tetragonal V3Nb3C5N in P4/mmm, no. 123 | r²SCAN+D3(BJ) | DOS within ~0.4 eV of E_F: 0.548 states/eV per atom
tetragonal Ni2ScSi2 in I4/mmm, no. 139 | r²SCAN | DOS within ~0.4 eV of E_F: 0.633 states/eV per atom | highest zone-center phonon frequency of the computed cell: 483.4 cm⁻¹
cubic AlCo2Si3 in Pn-3m, no. 224 | DFT-LDA | DOS within ~0.4 eV of E_F: 0.506 states/eV per atom | formation energy referenced to the Fm-3m phases of CoSi2 and CoAl2: -22.11 meV per atom
orthorhombic Ga4ZrLu3La2 in C222, no. 21 | HSE | DOS within ~0.4 eV of E_F: 0.698 states/eV per atom | highest zone-center phonon frequency of the computed cell: 213.7 cm⁻¹ | formation energy referenced to the I4/mmm phases of LaLu2Ga2 and LaZr2Ga2: 27.36 meV per atom